First-principles data

Q: What does ωB97X-D3(BJ) give for gaseous RuMe2 (name: dimethylruthenium)?
A: The zero point energy (ZPE) is 1.906 eV.

Q: What does PBE0-D3(BJ)//ωB97X-D3(BJ) give for the gas-phase dissociative ionization e⁻ + SnF4(NCMe) → SnF3(NCMe) + F⁺ + 2 e⁻ (NCMe: acetonitrile) (remark: not checked against measurements)?
A: The thermochemical onset at 0 K is 22.04 eV.

Task: estimate the r²SCAN with HSE06 band edges + a polaron self-interaction correction result for a K substitutional on Zr in m-ZrO2 (remark: a charge may not be stable; such peaks were too low in GaN).
Answer: PL band maximum ħω_max for radiative capture of a CBM electron in charge state -2 2.20 eV

Q: What does RPBE//r²SCAN+rVV10 give for the reaction SiH2Cl2(g) → SiH2Cl* + Cl* (dissociative adsorption; SiH2Cl goes to the C atom and Cl to the Si atom) at an atom of a step's edge and a top atom bonded to it (bare Si and bare C) on otherwise H-covered 4H-SiC(000-1) with bilayer steps (2.62 nm² cell) (remark: not checked against measurements)?
A: The adsorption energy before reaction (negative if bound) is 0.21 eV and the E(product) − E(separated reactants) is -2.16 eV.

Task: estimate the PBEsol ΔSCF on r²SCAN geometries result for a Ti atom (bonded to 1 O at 2.05 Å and 5 N at 2.07 to 2.23 Å; in the electrode's outer plane) in a stack of TiN(001)/m-HfO2(010)/TiN(001) stack (remark: atoms' shifts narrowly missed their lab check; one small model of the interface; the stack has a lower, rebuilt form).
Answer: Ti 2p3/2 binding energy relative to the Fermi level, calibrated to one measured line 455.97 eV, Ti 2p core-level shift (CLS) with respect to the mean line inside the electrode 0.45 eV, initial-state (IS) term of the Ti 2p core-level shift (CLS) with the mean line inside the electrode set to zero 0.49 eV and final-state (screening) contribution to the Ti 2p binding-energy shift, referenced to the electrode-interior average -0.04 eV

Task: estimate the r2SCAN meta-GGA result for an O atom (of a hydroxyl; neighbours In at 2.04 Å (which has 5 O), In at 2.16 Å (6 O); H at 0.984 Å; 0.98 Å from the defect) at interstitial H (charge -1; as a hydroxyl; nearest metals In at 2.6 Å, In at 2.7 Å, In at 2.9 Å, In at 2.9 Å and Ga at 3.2 Å) in a-In–Ga–Zn–O with cation ratio In:Ga:Zn = 3:2:1 (remark: such values missed their lab check; a learned potential made the glass; it may ionize in a larger cell; metals trap two of the electrons, and in HSE06 such forms are almost never as stable as charge +1; the sign means little, as η is near 1).
Answer: oxygen-17 quadrupolar coupling C_Q 5.99 MHz and asymmetry ηQ of the quadrupole coupling tensor 0.81

Task: estimate the DD-PBE0 result for a-In-Ga-Zn-O (In:Ga:Zn = 2:1:3) containing an H_i defect (162-atom sample no. 7, Fermi level at the conduction band minimum, against ½H2) (remark: a learned potential made the glass; the activation energy is too high, to judge by measurements).
Answer: E_f + Em (lowest formation energy, long-range migration barrier), q = +1 0.52 eV

Q: What does rev-vdW-DF2 give for one ruthenium atom substituting for nickel in the uppermost plane of the nickel-terminated (100) face of delta-Ni2Si (axes b < a < c) (remark: this method missed its lab check on pure metals)?
A: The E_seg (vs. equivalent site 4.4 Å deep, negative when this site is preferred) is 0.56 eV.

Q: What does B2GP-PLYP-D3(BJ)//ωB97X-D3(BJ) give for electron attachment to an isolated Ta(SH)5 molecule with dissociation into neutral Ta(SH)4 and the SH⁻ anion (remark: not checked against measurements)?
A: The thermochemical onset at 0 K is 0.51 eV.

Task: estimate the optB88-vdW//rev-vdW-DF2 result for Cl atom adsorbed on the Ir(111) surface (remark: the same calculation in rev-vdW-DF2 missed its lab check on binding energies).
Answer: harmonic ΔG_ads at 200 °C, 10 Pa -2.11 eV, harmonic ΔG_ads at 300 °C, 10 Pa -1.90 eV and harmonic ΔG_ads at 400 °C, 10 Pa -1.70 eV

Task: estimate the RPBE result for B at the symmetric Σ9 (221)[1-10] tilt GB in Rh (fcc) (1.15 solute atoms per nm²) (remark: the same calculation in r2SCAN missed its lab check).
Answer: strongest-binding-site segregation energy, relative to the most stable site in bulk Rh (negative if bound) -0.91 eV

Task: estimate the ωB97M-V without VV10//ωB97X-D3(BJ) result for gaseous W(tBu)Cl5 (name: (tert-butyl)pentachlorotungsten) (remark: not checked against measurements).
Answer: mean static electronic polarizability volume α′ 26.3 Å3